First-principles data

| Compound | Symmetry | Method | V/N [A^3/atom] |
|---|---|---|---|
| La4N3 | Pm-3m | r²SCAN | 20.9 |
| KSbS2 | C2/c | r²SCAN | 29.8 |